Simulation summary

With r2SCAN+rVV10, we obtain for the TaS₂ (0001) surface in R3̄m (terminated by S over Ta) a cleavage energy Ecl of 23.5 meV/Å^2 and a directionally averaged tensile surface stress of -0.1 N/m.
With r2SCAN+rVV10, we obtain for the TaSe (0001) surface in R3̄m (terminated by Se over Ta) a cleavage energy Ecl of 25.0 meV/Å^2 and a directionally averaged tensile surface stress of 0.2 N/m.
Calculations on the (0001) surface of Bi3SbTe6 in R-3m (ending in 4 Te over Bi3Sb) with r2SCAN+rVV10 yield a cleavage energy Ecl of 19.8 meV/Å^2 and a directionally averaged tensile surface stress of 0.2 N/m.
Calculations on the BiSb₃Te₆ (0001) surface in R3̄m (terminated by 4 Te over BiSb₃) with r2SCAN+rVV10 yield a cleavage energy Ecl of 20.5 meV/Å^2 and a directionally averaged tensile surface stress of 0.2 N/m.